Task: estimate the DFT-LDA result for AuCo2In (space group P4/mmm, no. 123).
Answer: magnetic moment per atom 0.4 μ_B/atom

Q: What does DFT (PBEsol) give for ordered Ga0.4Al0.6As (space group Cm, no. 8) (external pressure of 1 GPa)?
A: The largest As–ligand distance in the first coordination shell is 2.448 Å and the (V − V_0)/V_0 is -1.349 %.

Q: What does HSE12s give for D03 triiron aluminide (ε_biax = +1% in the (001) plane) (remark: doubtful: the cells may be in different spin or electronic states, so their differences needn't come from the stated change)?
A: The minimum optical phonon frequency ω_min at the Γ point (imaginary modes negative) is -351.0 cm-1.

Q: What does DFT (PBEsol) give for B4MoV (space group Immm, no. 71)?
A: The mean density of states in a window of roughly ±0.2 eV centred on E_F is 0.447 states/eV per atom, the Hill shear modulus is 203.2 GPa, the VRH-averaged elastic modulus E is 500.9 GPa, the isotropically averaged Drude plasma energy is 6.485 eV, the direction-averaged resistivity scaling figure of merit (ρ_0λ) is 6.616 10⁻¹⁶ Ω m² and the Poisson's ratio ν_H in the Hill approximation is 0.232.

Q: What does HSEsol+SOC give for TaAg2Cu3 (space group P4mm)?
A: The mean density of states in a window of roughly ±0.2 eV centred on E_F is 0.426 states/eV per atom.

Q: What does r²SCANh give for ordered In0.25Ga0.75P0.25As0.75 (space group R3m, no. 160) (+2% uniaxial strain parallel to [1-100])?
A: The calculated lowest direct bandgap is 0.873 eV, the elastic strain energy is 3.290 meV atom⁻¹ and the uniaxial stress (tension positive) is 2.256 GPa.

Task: estimate the vdW-DF3-opt2 result for SrMg2La (space group P4/mmm).
Answer: bulk elastic modulus 27 GPa

Q: What does r2SCAN meta-GGA give for La2PdRh (space group P4/mmm, no. 123)?
A: The volume per atom is 24 Å³/atom.